Q: What does HSE06 on r2SCAN geometries give for an O atom (bonded to 3 In and 1 Zn; 2.83 Å from the defect) at interstitial H (charge -1; as H on metal; nearest metals In at 1.9 Å, In at 2.3 Å, Ga at 3.2 Å, In at 3.2 Å and In at 3.3 Å) in amorphous InGaZnO4 of low density (5.53 g/cm³) (remark: such values missed their lab check; a learned potential made the glass; usually not the lowest form at this charge)?
A: The NQCC C_Q for ¹⁷O is 1.98 MHz.